{"compound": "Ti4MoCN4", "space_group": "Imm2", "method": "SevenNet-0 (machine-learned potential)", "volume [Å³ per atom]": 9.8}
{"compound": "ScAlSi2O7", "space_group": "C2", "system": "biaxially strained by -1.5% in the (100) plane", "method": "PBE", "volume [Å³ per atom]": 10.6}
{"compound": "Ag3Cu3Sn2", "space_group": "Amm2", "system": "uniaxially strained by +0.5% along [010]", "method": "PBE", "volume [Å³ per atom]": 17.2}
{"compound": "PbTiCSn", "space_group": "Pmm2", "system": "1 GPa", "method": "PBE+D3(BJ)", "volume [Å³ per atom]": 21.4}
{"compound": "InSbNP", "space_group": "P3m1", "system": "biaxially strained by +2% in the (0001) plane", "method": "PET-OMAD-S+D3(BJ) (machine-learned potential)", "volume [Å³ per atom]": 21.0}
{"compound": "ScIn2GaN4", "space_group": "Cmmm", "method": "PET-OMat-S (machine-learned potential)", "volume [Å³ per atom]": 12.0}
{"compound": "VNiCu", "space_group": "Imm2", "system": "+3% uniaxial strain along [001]", "method": "PET-OMat-S (machine-learned potential)", "volume [Å³ per atom]": 11.9}
{"compound": "ordered In0.125Ga0.875Se0.5S0.5", "space_group": "Cm", "system": "uniaxially strained by -2% along [010]", "method": "PBE+D3", "volume [Å³ per atom]": 24.2}
{"compound": "Cs2CdS2O6", "space_group": "R-3m", "system": "3 GPa", "method": "MACE-MPA-0+D3(BJ) (machine-learned potential)", "volume [Å³ per atom]": 17.0}
{"compound": "B2 IrAl", "system": "2 GPa", "method": "PET-OMAD-S (machine-learned potential)", "volume [Å³ per atom]": 13.2}
{"compound": "Ge2SiC3", "space_group": "P3m1", "method": "r²SCAN+D3(BJ)", "volume [Å³ per atom]": 11.6}
{"compound": "In8N7As", "space_group": "Cm", "method": "SevenNet-l3i5 (machine-learned potential)", "volume [Å³ per atom]": 17.4}
{"compound": "In4ScAlAs5N", "space_group": "P3m1", "method": "r2SCAN", "volume [Å³ per atom]": 25.2}
{"compound": "NaVSiO4", "space_group": "Cmcm", "method": "PBE+U", "volume [Å³ per atom]": 11.1}
{"compound": "Pt3Cu3SnSb", "space_group": "Pmm2", "method": "PBE", "volume [Å³ per atom]": 16.0}
{"compound": "MnCoFe6", "space_group": "Pmm2", "system": "at 8 GPa", "method": "MEAM (force field)", "volume [Å³ per atom]": 11.3}